First-principles data

Mg2Si2As3P (space group C2)
functional: DFT (r2SCAN)
silicon 3p occupation number per atom: 2.4
arsenic 4s occupation number per atom: 1.6
centre of gravity of the occupied As 4s states with respect to the top of the valence band: -10.46 eV
arsenic 4p occupation number per atom: 4.1
centre of gravity of the occupied As 4p states with respect to the top of the valence band: -2.28 eV
phosphorus 3p occupation number per atom: 4.2